Task: estimate the r2SCAN result for the (101) surface of MgVO2 (P2/c).
Answer: ionisation energy 1.84 eV

Task: estimate the r2SCAN result for ZnAu3 (R2).
Answer: enthalpy of formation -0.15 eV atom⁻¹

Q: What does r2SCAN give for TcLiO4 (No. 63)?
A: The total magnetic moment per atom is 0.00 Bohr magnetons per atom.

Q: What does r2SCAN give for PbPt8 (No. 139)?
A: The enthalpy of formation is -0.01 eV atom⁻¹.

Q: What does r²SCAN+rVV10 give for BaSi (Cmcm)?
A: The γ (most stable face and termination) is 0.40 J m⁻² and the work function Φ for the most stable facet and termination is 1.75 eV.

Q: What does HSE06 give for Zn15GeSe16 (No. 217)?
A: The total magnetic moment per atom is 0.00 Bohr magnetons per atom.

Task: estimate the r2SCAN result for TaGaBa2O6 (No. 164).
Answer: compression modulus 151 GPa

Task: estimate the r2SCAN result for AuW2Ti (No. 129).
Answer: volume 16.1 Å^3/atom

Q: What does r2SCAN give for ScMgYO4 (No. 62)?
A: The enthalpy of formation is -3.53 eV atom⁻¹.

Task: estimate the PBEsol result for Fe2CrTiSb2 (No. 122).
Answer: enthalpy of formation -0.22 eV atom⁻¹

Q: What does r2SCAN give for TiPdSi (Pnma)?
A: The calculated density is 6.87 g/cm^3, the E_compound − E_competing phases is -92 meV atom⁻¹, the cohesive energy Ec is 5.35 eV atom⁻¹ and the DOS at the Fermi level is 0.13 per eV per atom.

Task: estimate the r2SCAN result for YCa5Ge3 (No. 44).
Answer: compression modulus 43 GPa